Computed values

## H₂Zn₄AsPO₁₀ (P1, No. 1)
RPBE results
remark: doubtful: it includes the strain energy of another functional's geometry
E_mix (ref. HZn₂PO₅ and HZn₂AsO₅, both P1̄): 2.451 meV/atom